{"formula": "cubic Al8SbAs7", "sg": "F-43m, no. 216", "case": "Ru substitutional on Al, ordered alloy, 16e, local environment 3As+1Sb, average bond 2.49 Å", "xc": "r²SCAN", "remark": "this charge state isn't settled", "nearest-neighbour Ru–As distance, charge state -1 [Å]": 2.43, "off-centre displacement of the Ru atom at charge -1 [Å]": 0.12}
{"formula": "a-Na2Si2O5", "case": "one He atom, at one cell's bottleneck, in a ring of 2 Na, 4 Si and 6 O atoms, centred 1.56 Å from the nearest atom of the undisturbed glass, closest contact He to Na 2.22 Å", "xc": "r2SCAN on r2SCAN+rVV10 geometries", "remark": "not checked against measurements; a learned potential made the glass; bonds of the glass change", "energy barrier for permeation from the gas phase to the highest saddle point on the most favourable path through the glass [eV]": 0.71, "bottleneck energy of the easiest diffusion path through the glass, relative to the most stable site [eV]": 0.68}
{"formula": "tantalum at the Σ9 (114)[1-10] symmetric tilt grain boundary in fcc iridium", "case": "site of lowest segregation energy, one solute atom per 1.25 nm²", "xc": "r²SCAN", "minimum Ta-Ir distance from the solute [Å]": 2.67, "QTAIM charge of the Ta solute [e]": 1.78, "site volume of the Ta solute from Voronoi tessellation [Å³]": 15.4}
{"formula": "HF-containing peracetic acid (aq) oxidation of the Ge-Si bond of Ge(OH)3-SiH3 (SiGe cluster model)", "case": "1 mol dm⁻³ preassociated etchant, 3 further water molecules treated explicitly, oxidation in more than one elementary step", "xc": "r2SCAN-D4/SMD//B3LYP-D4", "remark": "this method missed its lab check", "G_rel of the reactant complex (RC) at 25 °C, with the infinitely separated reactants set to zero [kJ mol⁻¹]": 16.3, "activation free energy from the separated reactants to the first transition state (Ge–F bond formation) at 25 °C [kJ mol⁻¹]": 43.1, "relative free energy ΔG of the adduct IM1 at 25 °C (separated reactants taken as zero) [kJ mol⁻¹]": 26.0, "Gibbs energy of the second transition state relative to the separated reactants (Si-F forms and Ge-F breaks, 25 °C) [kJ/mol]": 57.2, "relative free energy of the second intermediate (reference: separated reactants), bond not yet broken, 25 °C [kJ mol⁻¹]": 37.7, "Gibbs energy of the third intermediate relative to the separated reactants (with the bond whole, 25 °C) [kJ/mol]": 36.8}
{"formula": "gaseous Ti(CH2Ph)Cl3", "case": "name: (benzyl)trichlorotitanium", "xc": "binary-encounter-Bethe (BEB) theory on Hartree-Fock orbitals with an ωB97M-V threshold", "remark": "not checked against measurements", "Maxwellian-averaged ionization rate coefficient at an electron temperature of 2 eV [m³/s]": 6.4e-16, "Maxwellian-averaged ionization rate coefficient at an electron temperature of 3 eV [m³/s]": 5e-15, "Maxwellian-averaged ionization rate coefficient at an electron temperature of 5 eV [m³/s]": 3.3e-14, "Maxwellian-averaged ionization rate coefficient at an electron temperature of 10 eV [m³/s]": 1.8e-13}
{"formula": "O diffusion into the Ru(10-10) surface", "case": "O coverage 10.1 nm⁻² (7 per cell), least strongly bound atom, lowest-energy subsurface site at depth ≤ 2.15 Å → lowest-energy site at depth 2.15–4.3 Å, others stay on the surface", "xc": "r2SCAN+rVV10 + harmonic transition-state theory on rescaled rev-vdW-DF2 geometries and vibrations", "remark": "not checked against measurements; the saddle leads to a state with another adatom moved", "rate constant at 200 °C expressed as log₁₀(k/s⁻¹)": -9.4, "rate constant at 300 °C expressed as log₁₀(k/s⁻¹)": -5.4, "rate constant at 400 °C expressed as log₁₀(k/s⁻¹)": -2.7}
{"formula": "gas-phase ion-pair formation e⁻ + NbCl5(NCMe) → NbCl4(NCMe)⁺ + Cl⁻ + e⁻", "case": "NCMe: acetonitrile", "xc": "ωB97M-V//ωB97X-D3(BJ)", "remark": "not checked against measurements", "thermochemical onset at 0 K [eV]": 6.33}
{"formula": "bixbyite In2O3", "sg": "Ia-3, no. 206", "case": "Ag substitutional on In, In site, CN = 6 (O), d_avg = 2.18 Å, M = 1 μB (q = +1), 0 μB (q = 0), metastable at q = 0", "xc": "r2SCAN + one-dimensional multiphonon theory with HSE06 coupling", "remark": "a lower electronic state was found; from an extrapolated curve; other routes probably dominate; such values missed their lab check badly, and real capture can be far faster", "σn(T = 300 K) for direct multiphonon capture of an electron at a defect of charge +1 [cm²]": 3e-15}
{"formula": "diamond cubic Si", "sg": "Fd-3m", "case": "Sb on Si's site next to interstitial C, net spin 1 μB at charge 0 and 0 μB at charge -1", "xc": "DD-r2SCAN + one-dimensional multiphonon theory with HSE06 coupling", "remark": "such values missed their lab check badly, and real capture can be far faster", "σn(T = 300 K) for direct multiphonon capture of an electron at a defect of charge 0 [cm²]": 2.4e-14}
{"formula": "InGaZnO4 (space group R3m) doped with 1.4×10²¹ cm⁻³ B on 11.1% of the Zn sites", "case": "gallium and zinc occupying different crystal layers, neutral dopant superlattice, r2SCAN cell parameters of the undoped host, site symmetry m (Cs), SOC excluded", "xc": "TASK on r2SCAN geometries", "remark": "not checked against measurements; another form is close in energy, and other methods may prefer it", "energy shift of the top of the valence band on doping, with the cores of the host atoms lined up [eV]": -0.107, "valence-band-edge spectral weight after doping [%]": 68, "B share of the VB edge [%]": 0.0, "host-core-aligned shift of the conduction band minimum (CBM) with doping [eV]": -0.138, "fraction of spectral weight preserved at the conduction band edge [%]": 97, "proportion of the CBM wavefunction residing on B [%]": 0.7}
{"formula": "gaseous tin dichloride (SnCl2)", "case": "Cl atom (bonded to Sn; one of 2 alike), isolated-molecule calculation", "xc": "all-electron r2SCAN ΔSCF on r2SCAN+rVV10 geometries", "Cl 2p3/2 XPS chemical shift referenced to the Cl atom bonded to H in the free HCl molecule [eV]": -2.19}
{"formula": "MgO", "sg": "Fm-3m", "case": "Ga on Mg's site next to Na on Mg's site, charge -1, spin 1/2, about C2v symmetry, nucleus: Na with 6 O at 2.21 to 2.23 Å, part of the defect, 2.89 Å from the atom with the most spin", "xc": "HSE", "remark": "this charge is never the stable one; the isotropic part lacks core polarization", "²³Na Fermi contact term [MHz]": 2.62, "b(²³Na) [A∥ = a + 2b] [MHz]": 0.41}
{"formula": "product complex of the vapor-phase ligand redistribution Sn(CH3)Cl3 + Al(CH3)3 → Sn(CH3)2Cl2 + Al(CH3)2Cl", "case": "2S+1 = 1", "xc": "PBE0-D3(BJ)//ωB97X-D3(BJ)", "remark": "not checked against measurements", "H_rel (298 K, separated reactants as zero) [kJ mol⁻¹]": -154.2}
{"formula": "aqueous conversion of [Au(SO4)(OH)(H2O)2] (square planar, singlet, ligand bound by 1 sulfuryl O) to [Au(SO4)(OH)(H2O)] (square planar, singlet, ligand bound by 2 sulfuryl O)", "case": "balanced by liquid water; ligand, in any protonation state: sulfate", "xc": "LC-ωPBE-D3(BJ)/SMD//B3LYP-D4 with no outer waters", "remark": "not checked against measurements", "standard Gibbs energy difference (products − reactants) at 25 °C [kJ mol⁻¹]": 8.8}
{"formula": "In at the coincidence interface of Cu(111) with β-Si3N4(0001)", "case": "one solute atom per 0.50 nm², matched at 9:1 surface cells, rotated by 0°, Si3N4 strained by -0.3% and -0.3%", "xc": "r²SCAN", "remark": "this method missed its lab check; an idealized interface, with no sites tried inside the Si3N4; the conductor would break within itself first; the fracture surfaces are metastable; holds only for this coverage, as the guest rebuilds the face; includes a transfer of charge that parted faces wouldn't have", "change in ideal work of separation per segregant atom, Rice-Wang thermodynamic model, segregant on the Si3N4 fracture surface (negative if embrittling) [eV]": -0.88, "change in interfacial work of separation ΔW_sep per area, solute on the Si3N4 side after fracture [J m⁻²]": -0.28}
{"formula": "Mo", "sg": "Im-3m", "case": "Ru-F pair (Ru on Mo's site and F off-centre on a vacant Mo site), 108-site supercell, 3.75 Å apart, on lattice sites 4.46 Å apart, sharing 2 host neighbours, F beside 5 Mo", "xc": "PBEsol on rescaled r2SCAN geometries", "remark": "the same calculation in r2SCAN missed its lab check on indium's pairs in Cu and Ag; may include binding to the vacancy beside F", "pair binding energy (positive when binding is favorable) [eV]": 0.059}
{"formula": "rutile SnO2", "case": "Co substitutional on Sn, charge -1, spin 2, about D2h symmetry, nucleus: Co with 6 O at 2.01 to 2.04 Å, part of the defect and with the most spin", "xc": "DD-PBE0 on HSE06 geometries", "remark": "transition-metal guests' couplings missed their lab check; the orbital term is left out, and may be large", "⁵⁹Co Fermi contact coupling constant [MHz]": -172, "axial hyperfine interaction constant b for Co-59 (A∥ = a + 2b) [MHz]": 46.9}
{"formula": "bare β-Ga2O3(010)", "case": "etch step PF3(g) → F (on 2 Ga) + PF2 (on 1 Ga and 1 O), with the surface's Ga-O parted (PF3 breaking its P-F bond), 1.37 nm² cell", "xc": "HSE06-D3(BJ)//r2SCAN+rVV10", "remark": "the saddle covers only a later part of the step; the surface is metastable, as it has a lower form", "theoretical thin-slab band gap including surface states at the transition state [eV]": 3.08}
{"formula": "wurtzite AlN", "case": "defect pair of a Sc substitutional on Al and a Li substitutional on Al, charge -1, spin 1/2, about Cs symmetry, nucleus: Li with 4 N at 1.95 to 2.29 Å, part of the defect, 2.29 Å from the atom with the most spin", "xc": "PBEsol on HSE06 geometries", "a_iso(⁷Li) [MHz]": 2.68, "anisotropic ⁷Li hyperfine constant b (A∥ = a + 2b) [MHz]": 1.52, "⁷Li quadrupole coupling constant (QCC) [MHz]": -0.32, "spin density integrated over the atom's Voronoi cell [electrons]": 0.019}
{"formula": "the gas-phase protolysis Nb(CH3)3Cl2 + CH3OH → Nb(CH3O)(CH3)3Cl + HCl", "xc": "PW6B95-D3(BJ)//ωB97X-D3(BJ)", "remark": "the same calculation in ωB97M-V missed its lab check on transition metals' reaction enthalpies", "enthalpy of reaction at 298 K [kJ mol⁻¹]": -10.9}
{"formula": "hydroxylated (0001) surface of hexagonal La2O3 with 10.0 OH groups per nm²", "case": "C atom (in C4H12N2Ti; bonded to 3 H and N; one of 4 alike) of the adsorbed product of the step O-H* + O-Ti(NMe2)3* → (O)2Ti(NMe2)2* + HNMe2 (earlier: Ti(NMe2)4 binds at O-H and loses NMe2 as HNMe2), surface coverage 0.83 nm⁻²", "xc": "r2SCAN on r2SCAN+rVV10 geometries", "remark": "one of several forms of this termination; the surface is metastable, as it has a lower form; the product may have lower forms", "ground-state Bader charge of C [e]": 0.39, "range of initial-state C 1s core-level shifts among like atoms (max − min) [eV]": 0.11}
{"formula": "a-As2Se3", "case": "reaction As-Se + HCl → As-Cl + H-Se of one molecule with one As-Se bond, lowest of all such bonds tested", "xc": "rev-vdW-DF2 on r2SCAN+rVV10 geometries", "remark": "barely checked against measurements; a learned potential made the glass; probably about 0.2 eV too low, to judge by coupled cluster on molecules; the attacked bond doesn't fully break", "reaction barrier measured from the free molecule and the empty glass [eV]": 0.12}
{"formula": "α-cristobalite SiO2(101) with 4.9 single silanols per nm²", "case": "reaction O-Sb(OEt)2* + H → O-Sb(OEt)(OCHMe)* + H2 (hydrogen abstraction by a radical; following O-H* + Sb(OEt)3 → O-Sb(OEt)2* + EtOH; the grafted Sb is bonded to one O of the surface), 1.63 nm² cell", "xc": "rev-vdW-DF2//r2SCAN+rVV10", "remark": "not checked against measurements", "pre-reaction adsorption energy, negative when bound [eV]": -0.08, "E_rxn (separated products vs. separated reactants) [eV]": -0.57, "reaction energy excluding product desorption (separated reactants to adsorbed products) [eV]": -0.63, "desorption energy of the gaseous product [eV]": 0.06}
{"formula": "zinc-blende ZnSe", "case": "Pb substitutional on Zn, charge 0, atom: Zn with 4 Se at 2.43 to 2.46 Å, 4.1 Å from the defect", "xc": "PBEsol ΔSCF on r2SCAN geometries", "remark": "such values missed their lab check, which had only other elements", "Zn 2p XPS chemical shift relative to the defect-free host [eV]": -0.01}
{"formula": "bare (001)-oriented monoclinic WO3 surface", "case": "ordered monolayer of the phosphonic acid C11H23O3P (R-PO(OH)2 → RPO3H* + H*, R = undec-10-enyl, H* on a surface anion), 2-molecule cell, 3.69 molecules/nm²", "xc": "r2SCAN+rVV10 on rev-vdW-DF2 geometries", "remark": "not checked against measurements; protons moved, so the layer isn't quite the equation's product", "grafting energy per molecule from the vapour onto the ungrafted surface (favourable when negative) [eV]": -2.82}
{"formula": "intermediate in the gas-phase formation of Co(C2H5)Cl and Al(C2H5)2Cl from CoCl2 and Al(C2H5)3 via ligand exchange", "case": "quartet, with both the old and the new bonds", "xc": "ωB97X-D3(BJ)", "entropy minus the summed entropies of the isolated reactants, all at 1 bar and 298 K [J/(mol K)]": -163.5, "Co–Al distance for the extra bond between the two reactants [Å]": 2.40, "Mayer bond order for the additional inter-reactant Co-Al bond": 0.22, "Co–C distance for the extra bond between the two reactants [Å]": 2.28, "Mayer bond order for the additional inter-reactant Co-C bond": 0.40, "net charge of the first reactant fragment from Hirshfeld population analysis [e]": -0.14}
{"formula": "monoclinic HfO2", "sg": "P2_1/c, no. 14", "case": "defect pair of interstitial H and a Sn substitutional on Hf, total spin moment of 1 μB in the 0 charge state and 0 μB in the -1 charge state, with a metastable structure in the -1 charge state", "xc": "HISS", "remark": "one charge is never the lowest (negative U); such values missed their lab check", "vertical PL energy, conduction band electron captured by the defect at q = 0 [eV]": 0.56, "vertical defect-to-conduction-band transition energy, initial charge -1 [eV]": 3.16}
{"formula": "the reaction AlCl2* + CuCl* → AlCl3* + Cu* on Al/Cu-terminated θ-CuAl2(101)", "xc": "rev-vdW-DF2", "remark": "this method puts whole depositions too far uphill", "surface reaction energy ΔE, each adsorbate in its own cell [eV]": -0.18}
{"formula": "cubic GaAs", "case": "interstitial Ti, charge +1, spin 3/2, about Td symmetry, nucleus: Ga with 4 As at 2.39 to 2.53 Å and 1 Ti at 2.63 Å, 2.63 Å from the atom with the most spin, mean of 4 alike", "xc": "PBEsol on HSE06 geometries", "remark": "the isotropic part lacks core polarization", "Fermi contact term for ⁶⁹Ga [MHz]": 28.5, "⁶⁹Ga anisotropic hyperfine parameter b (A∥ = a + 2b) [MHz]": 3.95}
{"formula": "free-standing rutile (P42/mnm) GeO2(110) slab with 6 cation layers", "case": "2×1 cell, bare, 1 Hf_Ge per 36 Å² cell, dopants in the outermost cation layer", "xc": "r2SCAN+rVV10", "remark": "not checked against measurements", "mean bond-vector displacement upon doping in cation plane 1 from the face nearest the dopants [Å]": 0.14, "mean bond-vector displacement upon doping in cation plane 2 from the face nearest the dopants [Å]": 0.04, "mean bond-vector displacement upon doping in cation plane 3 from the face nearest the dopants [Å]": 0.01, "mean bond-vector displacement upon doping in cation plane 4 from the face nearest the dopants [Å]": 0.01, "mean bond-vector displacement upon doping in cation plane 5 from the face nearest the dopants [Å]": 0.00, "mean bond-vector displacement upon doping in cation plane 6 from the face nearest the dopants [Å]": 0.00}
{"formula": "wurtzite GaN", "sg": "P6_3mc, no. 186", "case": "defect pair of a vacancy on the Ga sublattice and a Mn substitutional on Ga, charge 0, spin 5/2, about Cs symmetry, nucleus: Ga with 4 N at 1.93 to 1.95 Å, 4.51 Å from the atom with the most spin, mean of 2 alike", "xc": "r2SCAN on HSE06 geometries", "remark": "may be spin-contaminated", "⁶⁹Ga nuclear quadrupole coupling eQV_zz/h [MHz]": 10.5, "spin density integrated over the atom's Voronoi cell [electrons]": -0.006}
{"formula": "cubic Ni3Al", "sg": "Pm-3m, no. 221", "case": "N bound to the Ni vacancy, nearest neighbors of N: 5 Ni", "xc": "r²SCAN", "remark": "not checked against measurements; run without spin, though r2SCAN would give the crystal moments", "binding energy of interstitial nitrogen to the vacancy excluding ZPE (positive for attraction) [eV]": 0.44, "binding energy Eb between the vacancy and the N interstitial (zero-point vibrations included, positive if binding is favourable) [eV]": 0.45}